InGa4BN6 [P3m1] was studied in MACE-MPA-0 (machine-learned potential), where its formation energy equals -0.30 eV/atom.
Within r2SCAN meta-GGA, NbTi2W3N6 [P3m1] is found to have a formation energy of -0.91 eV/atom.
Within PET-OMat-S (machine-learned potential), Ni3Cu [Pmmm] is found to have a formation energy of 0.03 eV/atom.
Within PET-OMAD-S (machine-learned potential), Ta2Nb4AsP5 [Imm2] is found to have a formation energy of -1.01 eV/atom.
Heusler Ni2MnGe was studied in GGA-PBE, where its formation energy equals -0.23 eV/atom.
ordered Rb0.5Li0.5TaO3 [R32] was studied in MACE-MPA-0 (machine-learned potential), where its formation energy equals -2.71 eV/atom.
SnPbSi [Cm] was studied in GGA-PBE, where its formation energy equals 0.23 eV/atom.
ordered Sb1.5P2As1.5Al2 [R3m] was studied in GGA-PBE, where its formation energy equals -0.17 eV/atom.
ordered In0.5Ga0.5Sb [Ima2] was studied in GGA-PBE, where its formation energy equals -0.12 eV/atom.
Within SevenNet-l3i5 (machine-learned potential), SrCu2O2 [I41/amd] is found to have a formation energy of -1.39 eV/atom.
InSbSeTe2 [R3m] was studied in r2SCAN+rVV10 (remark: doubtful: it includes the strain energy of another functional's geometry), where its formation energy equals -0.32 eV/atom.
Within GGA-PBEsol, Li2Ba2Cd3Sn3 [Cm] is found to have a formation energy of -0.40 eV/atom.
NaAuTe [P4/nmm] was studied in DFT-LDA, where its formation energy equals -0.39 eV/atom.
Ta5SiC6 [P31m] was studied in AM05 (remark: doubtful: it includes the strain energy of another functional's geometry), where its formation energy equals -0.23 eV/atom.
Within SevenNet-l3i5+D3(BJ) (machine-learned potential), ordered InTe0.25Se0.5S0.25 [P3m1] is found to have a formation energy of -0.44 eV/atom.
Within DFT-LDA, GaB3As4 [R3m] is found to have a formation energy of 0.05 eV/atom.
ReSeTe [P-6m2] was studied in PBE+D3(BJ), where its formation energy equals 0.07 eV/atom.
Within SevenNet-0 (machine-learned potential), Mo3MnN4 [P2/m] is found to have a formation energy of -0.44 eV/atom.
NaHSeO4 [P21/c] was studied in GGA-PBE, where its formation energy equals -1.07 eV/atom. In experiments on NaHSeO4 (phase not stated), the formation enthalpy is -821.4 kJ/mol (298 K).
TiTaRuCo [Pmmm] was studied in GGA-PBEsol, where its formation energy equals -0.38 eV/atom.
YHfCu2Si4 [P4mm] was studied in PET-MAD-S 1.6 (machine-learned potential), where its formation energy equals -0.46 eV/atom.
Within SevenNet-0 (machine-learned potential), Mg2CdZnO4 [P3m1] (P3m1 order with 30% unlike pairs) is found to have a formation energy of -1.92 eV/atom.
Within r2SCAN meta-GGA, ordered Sc2S0.5Se0.5Te2 [C2/m] (remark: doubtful: it includes the strain energy of another functional's geometry) is found to have a formation energy of -1.55 eV/atom.
Within PBE+D3(BJ), Al4NPAs2 [Pmm2] is found to have a formation energy of 0.07 eV/atom.